Computed values

RPBE predicts that monoclinic CuHf<sub>3</sub>Si<sub>3</sub> [C2/m, No. 12] (remark: +0.92 eV on another face) has a RPBE adsorption energy difference ΔE_H − ΔE_CO of 0.65 eV.

RPBE gives hexagonal Sn<sub>4</sub>Rh<sub>6</sub>B [P6<sub>3</sub>/mmc, No. 194] (remark: +1.43 eV on another face) a RPBE adsorption energy difference ΔE_H − ΔE_CO of 1.07 eV.